S substituting for Br in a sheet of CdMn2Br6 (1 in 24) was studied in DFT-LDA, where its VBM depth below vacuum equals 6.1 eV. Within SOGGA, A15 V3Pd is found to have an average DOS within approximately ±0.4 eV of the Fermi level of 1.326 states/eV per atom.